DFT results

## Fe2Na4O5 (P2_1/c, monoclinic)
r2SCAN+U results
mean Bader basin volume (Na): 9.0 Å³
mean Bader basin volume (Fe): 10.1 Å³
mean Bader basin volume (O): 18.2 Å³